Calculated properties

1. hexagonal La2O3, complex formed by hafnium on the lanthanum site and zirconium on the lanthanum site (HfLa–ZrLa), charge +1, spin 1/2, about Cs symmetry, nucleus: La with 7 O at 2.39 to 2.83 Å, 5.09 Å from the atom with the most spin: hybrid DFT (HSE06) (remark: this charge is never the stable one; the isotropic part lacks core polarization) isotropic ¹³⁹La hyperfine coupling a -10.6 MHz, axial ¹³⁹La hyperfine coupling b (A∥ = a + 2b) 2.27 MHz